First-principles data

When VCrMn$_{2}$Fe$_{2}$Ge$_{2}$ (R3m, no. 160) is calculated with revTPSS, the formation enthalpy is -0.3 eV per atom.
We ran r2SCAN on AgAsS (Pnma, no. 62) and found that its formation enthalpy is -0.1 eV per atom.
Experiment gives BaF2 (Fm-3m) a formation enthalpy of -1207.1 kJ/mol (298 K). We ran r2SCAN on cubic BaF2 (Fm-3m) and found that its formation enthalpy is -4.2 eV per atom.
We ran r2SCAN on Hf$_{4}$C$_{3}$ (R$\bar{3}$m, no. 166) (spin-restricted) and found that its formation enthalpy is -1.0 eV per atom.
Experiment gives PbS (Fm-3m) a formation enthalpy of -100.4 kJ/mol, or -0.5203 eV/atom (298 K). We ran HSE06+D3 on rock-salt PbS and found that its formation enthalpy is -0.6 eV per atom.
When CuPd$_{3}$O$_{4}$ (Pnnm, no. 58) is calculated with r²SCAN+U, the formation enthalpy is -0.7 eV per atom.
When Cs$_{4}$Mg$_{2}$CdZn$_{3}$Te$_{8}$ (C2, no. 5) is calculated with r2SCAN, the formation enthalpy is -1.0 eV per atom.
When Cs2Cd2ZnSnSb4 (C222) is calculated with HSE06, the formation enthalpy is -0.3 eV per atom.
We ran r²SCAN+rVV10 on BiSbSe$_{3}$S (Cm, no. 8) and found that its formation enthalpy is -0.3 eV per atom.
We ran r2SCAN on MgPtGe (Pnma) and found that its formation enthalpy is -0.7 eV per atom.
We ran r2SCAN on SrZnO2 (P3m1) and found that its formation enthalpy is -2.1 eV per atom.
We ran HSE06+D3 on TeS$_{2}$ (P$\bar{3}$m1, no. 164) and found that its formation enthalpy is 0.1 eV per atom.